Q: What does PBEsol ΔSCF on r2SCAN+rVV10 geometries give for a C atom (bonded to 2 H and 2 C; one of 2 alike) of intact adsorbed (1,3-cyclohexadiene)(methylcyclopentadienyl)iridium on clean (111) surface of copper (coverage 0.67 × 10¹⁴ cm⁻²) (remark: not checked against measurements; partly dissociated, with a bond stretched by over 18%; a charge-transfer final state, so the main line may lie higher)?
A: The core-level C 1s binding-energy shift (relative to C bonded to 2 H and 2 C in gaseous Ir(MeCp)(chd), after adding the adsorbate-free surface's work function) is 0.10 eV.

Q: What does HSE06 ΔSCF on r2SCAN+rVV10 geometries give for a C atom (bonded to 2 C and N) of intact adsorbed aniline on hydroxylated monoclinic HfO2(-111) slab carrying 2.3 terminal OH groups, 2.3 bridging OH groups and 2.3 H2O molecules per square nanometer of surface (coverage 0.76 × 10¹⁴ cm⁻²) (remark: not checked against measurements)?
A: The core-level C 1s binding-energy shift (relative to C bonded to N and 2 C in gaseous aniline) is -0.30 eV.

Task: estimate the PBEsol ΔSCF on r2SCAN+rVV10 geometries result for a C atom (in C8H20N2OTa; bonded to 2 H, N and C; C-N 1.47 Å, C-C 1.52 Å) of the adsorbed product of the step O-Ta(NtBu)(NEt2)2* + H2O → O-Ta(NtBu)(NEt2)(OH)* + HNEt2 (earlier: Ta(NtBu)(NEt2)3 binds at O-H and loses NEt2 as HNEt2) on amorphous Ta2O5 with 4.7 OH per nm² (coverage 0.79 per nm²) (remark: not checked against measurements; one small patch, and a learned potential made the glass; the surface is metastable, as it has a lower form; the product may have lower forms).
Answer: core-level C 1s binding-energy shift (relative to C bonded to 2 H, N and C in gaseous Ta(NtBu)(NEt2)3, a mean over 6 such atoms) -0.09 eV

Q: What does r2SCAN ΔSCF on r2SCAN+rVV10 geometries give for a C atom (bonded to 3 C and Ru) of intact adsorbed Ru(EtCp)2 on bare (100)-oriented germanium surface with asymmetric dimers in a primitive (2×2) pattern (coverage 0.78 × 10¹⁴ cm⁻²) (remark: not checked against measurements; partly dissociated, with a bond stretched by over 18%; less sure, as electrons probably drifted into a level that the hole pulls down)?
A: The core-level C 1s binding-energy shift (relative to C bonded to 3 C and Ru in gaseous Ru(EtCp)2) is 0.08 eV and the final-state (screening) part of the C 1s shift (relative to C bonded to 3 C and Ru in gaseous Ru(EtCp)2) is -1.78 eV.